{"compound": "monoclinic HfO2(-111) fluorinated to 18.3 F atoms/nm²", "system": "C atom (bonded to 3 H and N; one of 6 alike) of intact adsorbed ZrCp(NMe2)3, areal coverage of 0.76 per square nanometer", "method": "r²SCAN ΔSCF on r²SCAN+rVV10 geometries", "remark": "not checked against measurements; the surface is metastable, as it has a lower form; partly dissociated, with a bond stretched by over 18%; a bond of the surface opens", "core-level C 1s binding-energy shift (relative to C bonded to 3 H and N in gaseous ZrCp(NMe2)3) [eV]": 1.40, "initial-state part of the C 1s shift (relative to C bonded to 3 H and N in gaseous ZrCp(NMe2)3) [eV]": 2.31, "final-state (screening) part of the C 1s shift (relative to C bonded to 3 H and N in gaseous ZrCp(NMe2)3) [eV]": -0.91}
{"compound": "α-cristobalite SiO2(101) with 4.9 single silanols per nm²", "system": "C atom (in C12H15Hf; bonded to 3 H and C; one of 2 alike) of the adsorbed product of the step O-Hf(MeCp)2(OMe)* → O-HfH(MeCp)2* + H2C=O (earlier: Hf(MeCp)2Me(OMe) binds at O-H and loses Me as CH4), coverage 0.61 per nm²", "method": "HSE06 ΔSCF on r²SCAN+rVV10 geometries", "remark": "not checked against measurements; the product may have lower forms", "core-level C 1s binding-energy shift (relative to C bonded to 3 H and C in gaseous Hf(MeCp)2Me(OMe)) [eV]": 0.15}